DFT results

formula & symmetry & case & method & remark & result \\
\hline
gaseous Ru(CO)3(NH3)⁺ & - & doublet, cation of: amminetricarbonylruthenium & ωB97X-D3(BJ) & - & max. bond angle C-Ru-N 180 ° \\
ligand-transfer intermediate in the gas-phase reaction MoO2Br2 + Al(CH3)2Cl → MoO2BrCl + Al(CH3)2Br & - & singlet, both breaking and forming bonds present & ωB97X-D3(BJ) & - & entropy change from the isolated reactants at 298 K and 1 bar -175.8 J/(mol K); Σq_Hirshfeld (atoms of reactant 1) 0.04 e \\
free-standing ZrO2 slab (parent phase: tetragonal P42/nmc, orientation: (112), cation layers: 7) & - & indices based on a 3.6 × 3.6 × 5.2 Å unit cell, bare surfaces & r2SCAN+rVV10 & not checked against measurements; the k-mesh can miss a band edge & ionization energy averaged over both surfaces 6.28 eV; electron affinity averaged over both surfaces 2.63 eV; calculated energy band gap (counting any surface states) 3.66 eV \\
Cu & Fm-3m & P trapped at a vacancy, P next to 12 Cu, including the vacancy's formation, P taken from P2 gas & PBEsol on rescaled r2SCAN geometries & not checked against measurements & heat of solution without zero-point correction -1.17 eV; energy of solution corrected for zero-point vibrations using r2SCAN frequencies -1.16 eV \\
bare (0001) face of ruthenium & - & reaction Ru(C6H6)(chd) → Ru(chd)* + C6H6* (Ru(C6H6)(chd) = (benzene)(1,3-cyclohexadiene)ruthenium) at a full inhibitor layer of aniline (bound by aniline → C6H6N* + ½ H2; 1.9 per nm²), A = 1.57 nm², P = 10 Pa & transition-state theory on r2SCAN+rVV10 & not checked against measurements; a spectator ligand has slipped on or left its metal; from a constrained structure, not a true saddle; the inhibitors move aside, over an unknown barrier; the product can fall back, so it assumes a further step that takes 1 s; the top may be a constrained point on the way into the layer; with estimated vibrations & lg(r_net / s⁻¹) per site, competing pathways excluded, T = 150 °C -3.3; lg(r_net / s⁻¹) per site, competing pathways excluded, T = 250 °C -3.7; lg(r_net / s⁻¹) per site, competing pathways excluded, T = 350 °C -5.3 \\
YNiIn2 & Cmcm & r2SCAN structure, axes a < c < b & r2SCAN + spin-orbit coupling + Boltzmann transport with a constant relaxation time & the same calculation in r2SCAN missed its lab check on Hall coefficients for a constant mean free path & ordinary Hall coefficient R0 at 295 K in a weak field parallel to a (negative for electron-like carriers) 2.14 ×10⁻¹⁰ m³/C; ordinary Hall coefficient R0 at 295 K in a weak field parallel to b (negative for electron-like carriers) 2.77 ×10⁻¹⁰ m³/C; low-field ordinary Hall coeff. (295 K, B ∥ c, n-type negative) 4.33 ×10⁻¹⁰ m³/C; orientationally averaged weak-field ordinary Hall coefficient at 295 K 3.08 ×10⁻¹⁰ m³/C \\
Hf0.5Zr0.5O2:Sr (Pca2₁, 3.12% cation-site substitution, 1.56% of O sites vacant for charge balance) & - & (001) film, equibiaxial strain +3%, one SQS realization, cell contents Zr16Hf15SrO63 & r2SCAN+rVV10 & - & ECN of Sr 6.4; mean bond distance of Sr to its bonded neighbours 2.475 Å; ECN of Hf 6.3; mean bond distance of Hf to its bonded neighbours 2.136 Å; ECN of Zr 6.3; mean bond distance of Zr to its bonded neighbours 2.154 Å \\
beta-Ga2O3 & - & carbon at the oxygen position (CO), charge +4, on the O site with 3 Ga at 1.84 to 1.94 Å, atom: C with 3 O at 1.28 to 1.30 Å, part of the defect & r²SCAN & - & C Bader charge q (ground state) 2.32 e \\